Calculated properties

Within PBEsol, Si substituting for P (site 2 of 2) in InGa2PAs2 (space group P3m1) (1 in 8) is found to have a substitution energy of 1.24 eV.

Within r2SCAN+SOC, a (110) slab of MgLaAgIn intermetallic (space group F4̄3m) (12.9 Å film) is found to have a theoretical band gap of 0.00 eV.

Within LDA, the (11-20) surface of ZrNb2MoN4 (space group P3m1) (7.5 Å film) is found to have a work function of 3.67 eV.

CsAgCdTe2 (space group I-4m2) was studied in PBEsol, where its bulk modulus equals 24 GPa.

A (101) slab of titanium germanide (Ti₂Ge) (space group I4/mcm) (11.7 Å film) was studied in HSE06, where its density of states within about 0.2 eV of the Fermi level equals 0.386 states/eV per atom.

Within HSE06, a (001) slab of Nb₅In₂ intermetallic (space group C2/m) (14.7 Å film) is found to have a work function of 3.82 eV.

Within HSE06, Sc₄Au₂AgGa intermetallic (space group R3̄m) is found to have a density of states within about 0.2 eV of the Fermi level of 0.485 states/eV per atom.

Within r2SCAN+rVV10, a substitutional Sb impurity at the Te site (Sb(Te)) (4-fold site) in Ca₂NiTe₄O₁₀Cl₂ (space group P1̄) (1 in 8) (remark: doubtful: the cell isn't fully relaxed) is found to have a net spin moment of the cell of 3 μB and a largest spin moment on one atom of 1.621 μB.

A substitutional N impurity at the C site (N(C)) (site 1 of 3) in zirconium niobium carbide (Zr₄NbC₅) (space group R3̄m) (20% N) was studied in PBEsol+DMFT, where its largest lasting moment of a d shell in the paramagnet equals 0.000 μB and its largest instantaneous moment of a d shell equals 1.651 μB.

Within vdW-DF2, Li₃Hg₂In₃Se₃S₅ (space group P1) is found to have a formation energy of -0.97 eV/atom.

Within MACE-MPA-0 (machine-learned potential), neutral Ga on the P site (Ga(P)) (site 2 of 6) in Ga₇P₆Sb (space group R3m) (42-atom cell, from the pure elements) is found to have a formation energy of 1.45 eV.

Within r²SCAN, potassium rubidium bromide (KRb₅Br₆) (space group Cm) is found to have a shear modulus (Hill average) of 6.67 GPa, a Young's modulus (Hill average) of 17.27 GPa, an energy of mixing from RbBr and KBr in the R3m structure of 0.679 meV/atom, a Poisson's ratio (Hill average) of 0.294, a longitudinal speed of sound in a polycrystal of 2.666 km/s and a transverse speed of sound in a polycrystal of 1.439 km/s.

Within r²SCAN, neutral Al on the Ga site (Al(Ga)) in SrGa₂Al₆ intermetallic (space group P4/mmm) (36-atom cell, from the pure elements) is found to have a formation energy of 0.49 eV.

Within r²SCAN, NbMo₂Al₁₂ intermetallic (space group Cm) is found to have a formation energy of -0.23 eV/atom.

A neutral Mo vacancy (V(Mo)) (next to 6 Te) in WMoS₂SeTe (space group P3m1) (36-atom cell, from the pure elements) was studied in rVV10, where its formation energy equals 2.00 eV.

Within PET-MAD-S 1.6 (machine-learned potential), Ba2CP2Br2 (space group C2/m) is found to have a shear modulus (Hill average) of 9.10 GPa, a Young's modulus (Hill average) of 24.44 GPa, a highest zone-centre vibration of the computed cell of 1316 cm⁻¹, a Poisson's ratio (Hill average) of 0.342, a longitudinal speed of sound in a polycrystal of 3.256 km/s and a transverse speed of sound in a polycrystal of 1.594 km/s.

Within HSE03, molybdenum gallium oxide (MoGaO₄) (space group I4₁md) is found to have a theoretical band gap of 1.76 eV.

Within WC, a substitutional In impurity at the Ti site (In(Ti)) in barium silver titanium fluoride (BaAg₂TiF₈) (space group P2/m) (1 in 4) is found to have a net spin moment of the cell of 1 μB and a largest spin moment on one atom of 0.127 μB.

Within MS2, RbAg2AuSe2 (space group C2/m) is found to have a theoretical band gap of 1.78 eV.

A neutral Ti vacancy (V(Ti)) (next to 2 Ge, 3 Si and 10 Ti) in Ti₁₀Ge₃Si₃ (space group Amm2) (32-atom cell, from the pure elements) was studied in HSE06 (remark: doubtful: it includes the strain energy of another functional's geometry), where its formation energy equals 3.71 eV.

Within r²SCAN, a (110) slab of Ca₃IrSn₃ intermetallic (space group C2/m) (8.4 Å film) is found to have a work function of 2.43 eV.

A neutral Zn vacancy (V(Zn)) in Zr₃AgZn₂ intermetallic (space group P4/mmm) (24-atom cell) was studied in r2SCAN+SOC, where its density of states within about 0.4 eV of the Fermi level equals 0.810 states/eV per atom.

An atomically thin sheet of Sn₅GeS₆ was studied in r²SCAN (remark: doubtful), where its ionization energy equals 4.97 eV.

Within HSE06, a tetragonal calcium dichloride(101) slab (6.9 Å film) is found to have a theoretical band gap of 6.29 eV. When bulk CaCl2 (Pnnm) is measured, the band gap is 10.5 eV (single crystal, XPS and quantum yield).